With r2SCAN+rVV10, we obtain for few-layer MoSe2 (7 layers, AbA BcB CaC AbA BcB CaC AbA stacking order) (sites lettered from the bottom, anions in capitals) (remark: not checked against measurements) a contribution of layer 4 from the bottom to the conduction band minimum of 10 %, a contribution of layer 5 from the bottom to the conduction band minimum of 2 %, a contribution of layer 6 from the bottom to the conduction band minimum of 0.00 % and a contribution of layer 7 from the bottom to the conduction band minimum of 0.00 %.
With PBEsol (partly with r2SCAN force constants) + T-matrix and Boltzmann transport, we obtain for In on Si's site in diamond cubic Si (Fd-3m) (charge -1, no free-carrier scattering, 1e20 defects/cm³) (remark: the same calculation in r2SCAN missed its lab check on dopants that give free carriers) an average mass-only phonon-defect scattering rate at 1 THz of 0.38 ns⁻¹, an average mass-only phonon-defect scattering rate at 1.5 THz of 2.8 ns⁻¹, an average mass-only phonon-defect scattering rate at 2 THz of 18 ns⁻¹, an average mass-only phonon-defect scattering rate at 3 THz of 160 ns⁻¹, an average mass-only phonon-defect scattering rate at 4 THz of 53 ns⁻¹ and an average mass-only phonon-defect scattering rate at 6 THz of 49 ns⁻¹.
Calculations on the gas-phase dissociative ionization e⁻ + InMe2(NSi2H6) → InMe2⁺ + NSi2H6 + 2 e⁻ with PBE0-D3(BJ)//ωB97X-D3(BJ) (remark: not checked against measurements) yield a 0 K thermochemical threshold energy of 9.36 eV.
Calculations on SrPd5 (P6/mmm, No. 191) with RPBE + Boltzmann transport (remark: the same calculation in r2SCAN missed its lab check) yield a ρph along the a axis at 295 K of 24.0 uOhm cm, a ρph along the c axis at 295 K of 18.5 uOhm cm and an average electrical resistivity over crystal directions at 295 K, phonon scattering only of 21.8 uOhm cm.
Calculations on a Br atom (bonded to Zr, and to 2 Cu of the surface; one of 2 alike) of intact adsorbed ZrBr4 on bare Cu(111) (coverage 1.14 per nm²) with RPBE ΔSCF on r2SCAN+rVV10 geometries (remark: its lab check passed, but had no case like this) yield a Br 3d5/2 core-level binding energy (CLBE, Fermi-level reference, aligned to one measured peak) of 69.06 eV.
With transition-state theory with Eckart tunneling on r2SCAN-D4//ωB97X-D3(BJ), we obtain for the gas-phase oxidative addition Ir(acac)(cod) + NH3 → IrH(acac)(NH2)(cod) (acac: acetylacetonate, cod: 1,5-cyclooctadiene) (remark: the same calculation in ωB97M-V missed its lab check on rates; may be far slower at low pressure) a log10 of the high-pressure-limit rate constant (cm³ molecule⁻¹ s⁻¹) at 100 °C of -29.8, a log10 of the high-pressure-limit rate constant (cm³ molecule⁻¹ s⁻¹) at 200 °C of -26.4, a log10 of the high-pressure-limit rate constant (cm³ molecule⁻¹ s⁻¹) at 300 °C of -24.1 and a log10 of the high-pressure-limit rate constant (cm³ molecule⁻¹ s⁻¹) at 400 °C of -22.4.
Calculations on a freestanding Hf0.5Zr0.5O2 membrane with (001) faces and 2 cation layers, derived from the polar oIII polymorph (Pca2_1) (polar axis c, Hf and Zr in alternate planes, with 1 × (OH⁻ added on the positive face and H⁺ added on the negative face) per 26 Å² cell) with PBEsol on r2SCAN+rVV10 geometries (remark: not checked against measurements; it may have no barrier to the lower form; rough, as the bare film leaves this phase; only metastable) yield a ΔE_rxn per pair of charges added to the faces (clean-slab reference, H2O consumed, exothermic if negative) of -0.791 eV.
With B3LYP-D4/C-PCM, we obtain for the first transition state in the aqueous cleavage of the Hf-O bond of Hf(OH)3-OAl(OH)2(H2O) (a cluster model of doped or mixed HfO2) by HF (3 further explicit waters, etchant at 1 mol/L, a path on which the metal first binds the new group; at this point: Hf-F forms) a length of the Hf–O bond to the leaving group of 2.179 Å, an imaginary frequency magnitude of 114 cm^-1, a hafnium–fluorine separation along the forming bond of 2.819 Å and an entering group–reaction centre–leaving group angle of 60 °.
With RPBE, we obtain for the (1 1 1) antiphase boundary with Ni excess and displacement vector 1/2[1 -1 1] in CsCl-structured NiAl (remark: not checked against measurements) an E_APB with the Al chemical potential fixed at its elemental value of 1.546 J/m².
With transition-state theory on optB88-vdW//r2SCAN+rVV10, we obtain for the reaction O-H* + MoO2Br2 → O-MoO2Br* + HBr on a-Al2O3 with an OH site density of 7.2 sites/nm² (1.11 nm² cell, gas at 10 Pa) (remark: not checked against measurements; one patch of a glass that a learned potential made; other bonds change too; the slab has a lower form) an Ea,des of the gaseous product at 250 °C (Arrhenius) of 0.45 eV and a 250 °C desorption rate constant of the gaseous product, as log10(k/s⁻¹) of 10.6.
Calculations on the reaction SiHCl3(g) → SiCl3* + H* (dissociative adsorption; SiCl3 goes to the C atom and H to the Si atom) at an atom of a step's edge and the lower terrace's nearest (bare C and bare Si) on otherwise hydrogen-covered (0001) face of 4H-SiC with bilayer steps (2.62 nm² cell) with RPBE//r2SCAN+rVV10 (remark: not checked against measurements) yield a precursor-state adsorption energy before reaction (negative = bound) of 0.21 eV and an overall reaction energy, from the separated reactants to the product of -1.33 eV.
With r2SCAN+rVV10//rev-vdW-DF2, we obtain for the (201) surface of PdAl (P213) (outer planes as cut: Pd/Pd/Pd/Pd at depths of 0.0/0.2/0.6/0.8 Å) (remark: not checked against measurements) a surface formation energy (at mid-range chemical potentials) of 2.4 J/m².
With transition-state theory on HSE06-D3(BJ)//r2SCAN+rVV10, we obtain for the reaction O-H* + Ru(C6H6)(chd) → O-Ru(chd)(C6H6·H)* (Ru(C6H6)(chd) = (benzene)(1,3-cyclohexadiene)ruthenium) on a-TiO2 with an OH site density of 4.1 sites/nm² (1.46 nm² cell, gas at 10 Pa) (remark: r2SCAN+rVV10 missed its lab check on sticking probabilities; a lower path may exist; one patch of a glass that a learned potential made; with estimated vibrations) a log10 of the surface reaction rate constant relative to the adsorbed state, k in s⁻¹, T = 250 °C of -1.7.
With RPBE//r2SCAN+rVV10, we obtain for the reaction Zn(NMe3)* + NMe3(g) → Zn(NMe3)2* at a top Zn atom (originally bonded to 4 Cl) on exposed (100) plane of delta-phase ZnCl2 (1.82 nm² cell) (remark: not checked against measurements; a state may be metastable; includes a rearrangement of the surface) a ΔE of ligand uptake of 0.81 eV.
Calculations on MoOCl4 adsorbed on a full inhibitor layer of ethanol (bound by EtOH + OH* → C2H5O* + H2O; 3.4 per nm²) on amorphous SiO2 with 4.1 OH per nm² (1.45 nm² cell) with transition-state theory on HSE06-D3(BJ)//r2SCAN+rVV10 (remark: not checked against measurements; one patch of a glass that a learned potential made; the slab has a lower form; with estimated vibrations) yield an Arrhenius desorption activation energy of the intact molecule at 400 °C of 0.64 eV, a log10 of the rate coefficient for molecular desorption in s⁻¹ at 250 °C of 10.3, a log10 of the rate coefficient for molecular desorption in s⁻¹ at 400 °C of 11.8 and a log10 of the rate coefficient for molecular desorption in s⁻¹ at 550 °C of 12.6.
Calculations on the initial uptake of bis(ethylcyclopentadienyl)ruthenium after the inhibitor (dimethylamino)trimethylsilane (100 Pa; a full layer wherever it stays) on bare Ru(0001) versus 4H-SiC(0001), with one OH on each top Si atom (precursor at 10 Pa) with transition-state theory on rev-vdW-DF2//r2SCAN+rVV10 (no better than guessing on published processes) (remark: this method missed its lab check on sticking probabilities; first steps on ideal surfaces, not a film's selectivity; this approach missed its lab check on selectivity; uptake on Ru(0001) is rough; uptake on hydroxylated SiC may be too high) yield a log10 of the uptake rate ratio, Ru(0001) versus hydroxyl-terminated SiC, 150 °C of 25.1, a log10 of the uptake rate ratio, Ru(0001) versus hydroxyl-terminated SiC, 250 °C of 20.3 and a log10 of the uptake rate ratio, Ru(0001) versus hydroxyl-terminated SiC, 350 °C of 17.0.
With LAK ΔSCF on r2SCAN geometries, we obtain for a Ga atom (neighbours O at 1.81, 1.81, 1.85 and 1.94 Å; nearest metal Zn at 3.02 Å; 2.34 Å from the defect) at interstitial H (charge +1; as a hydroxyl; nearest metals Ga at 2.3 Å, Zn at 2.6 Å, In at 2.6 Å, Zn at 3.1 Å and Zn at 3.4 Å) in reduced-density amorphous InGaZnO4 (ρ = 5.24 g cm⁻³) (remark: not checked against measurements; a learned potential made the glass; without the cell's charged background, about 0.2 eV higher per unit of positive charge) a Ga 2p core-level binding energy shift relative to the Ga average in the defect-free film of -0.01 eV.
With transition-state theory with Eckart tunneling on ωB97M-V//ωB97X-D3(BJ), we obtain for the reaction SiH(CH3)3(g) + Si2H6(g) → CH3Si(CH3)2SiH3(g) + SiH4(g) (remark: not checked against measurements) a log10 of the high-pressure-limit rate constant (cm³ molecule⁻¹ s⁻¹) at 100 °C of -52.2, a log10 of the high-pressure-limit rate constant (cm³ molecule⁻¹ s⁻¹) at 200 °C of -44.3, a log10 of the high-pressure-limit rate constant (cm³ molecule⁻¹ s⁻¹) at 300 °C of -39.0 and a log10 of the high-pressure-limit rate constant (cm³ molecule⁻¹ s⁻¹) at 400 °C of -35.4.
With r²SCAN, we obtain for polar orthorhombic (Pca21) ZrO2 with Pb on 9.38% of the cation sites and compensating vacancies on 4.69% of the O sites (stress-free, one quasi-random Zr29Pb3O61 cell, uniform polarization reversal with the polar and spacer layers swapping roles) (remark: the same calculation in r2SCAN+rVV10 missed its lab check; real films switch at far lower fields) an Ec,int from the path's maximum slope, forward direction of 5.3 MV/cm and an intrinsic switching field from the maximum slope of the energy path, backward of 0.8 MV/cm.
Calculations on a Si dangling bond (backed by three Si, a model of the Pb1 centre) with added O near the interface of SiO2 on Si(001) (0.7 Å into the Si from interface 2) with HSE06 (remark: one site in one model; the site was built around H, so may be tight; a lower structure may be missing; the passivant also bonds to other atoms; the defect moves or rebonds away from this site; a nearby site is lower; not checked against measurements) yield a binding energy Eb referenced to an isolated O atom, positive for a bound state, with the defect charge unchanged at 0 of 5.63 eV, a binding energy relative to an isolated O atom with the Fermi level at Si midgap (positive = bound) of 5.63 eV and a binding energy relative to an isolated O atom with the Fermi level at the Si conduction band minimum (positive = bound) of 5.45 eV.
With PBEsol, we obtain for wurtzite GaN with Ca on 25% of the cation sites and Zr on 25% of the cation sites (stress-free, one quasi-random Ga24Ca12Zr12N48 cell) (remark: the same calculation in r2SCAN+rVV10 missed its lab check) an ε∞ (E ⊥ c) of 6.57 and an optical dielectric constant along the c-axis of 6.72.
Calculations on substitutional P at a Si dangling-bond site back-bonded to three N atoms near the SiO2/Si3N4 interface (2.0 Å into the amorphous Si3N4 from interface 1) with HSE06 (remark: one site in one model; shallow levels aren't counted) yield a stable charge state at the VBM of amorphous Si3N4 of 1 e and a q(EF = E_CBM), a-Si3N4 of 0.00 e.
Calculations on Cr substituting for Pb in tetragonal PbTiO3 (P4mm, No. 99) with DD-RSH-CAM yield a distance between Cr and its nearest neighbor O in the +3 charge state of 1.51 Å, an off-centre displacement of the Cr atom at charge +3 of 0.95 Å, a distance between Cr and its nearest neighbor O in the +1 charge state of 1.85 Å, an off-centre displacement of the Cr atom at charge +1 of 0.73 Å, a distance between Cr and its nearest neighbor O in the 0 charge state of 1.98 Å and an off-centre displacement of the Cr atom at charge 0 of 1.06 Å.
Calculations on a Zn atom (bonded to 4 O; 2.86 Å from the defect) at an O vacancy holding one H (charge -1; as H on metal; the missing O was bonded to 1 In and 3 Zn; nearest metals Zn at 1.9 Å, Zn at 2.0 Å, Zn at 2.1 Å, In at 2.1 Å and Zn at 3.0 Å) in amorphous indium zinc oxide with an atomic In:Zn ratio of 1:3 with LAK on r2SCAN geometries (remark: such values missed their lab check; a learned potential made the glass; it may ionize in a larger cell; metals trap two of the electrons, and in HSE06 such forms are almost never as stable as charge +1) yield a ⁶⁷Zn C_Q of 14.5 MHz.